DFT-PBEsol gives C diffusion along the bcc Nb Σ3[1-10](111) STGB (remark: the same calculation in r2SCAN missed its lab check; a lower structure of the clean boundary exists) an energy of substitutional C relative to the lowest-energy C configuration there of 0.21 eV and an energy of the C interstitial relative to the lowest-energy C configuration there of 0.00 eV.
DFT (r2SCAN) predicts that C diffusion along the Σ3 (111)[1-10] symmetric tilt grain boundary in fcc Rh (remark: this method missed its lab check) has an energy of substitutional C relative to the lowest-energy C configuration there of 1.19 eV and an energy of the C interstitial relative to the lowest-energy C configuration there of 0.00 eV.
DFT-PBEsol predicts that C diffusion along the Σ9 (114)[1-10] symmetric tilt grain boundary in bcc W (remark: the same calculation in r2SCAN missed its lab check) has an energy of substitutional C relative to the lowest-energy C configuration there of 2.47 eV and an energy of the C interstitial relative to the lowest-energy C configuration there of 0.00 eV.
RPBE predicts that C diffusion in fcc Ag (bulk) (remark: the same calculation in r2SCAN missed its lab check) has an energy of substitutional C relative to the lowest-energy C configuration there of 0.65 eV and an energy of the C interstitial relative to the lowest-energy C configuration there of 0.00 eV.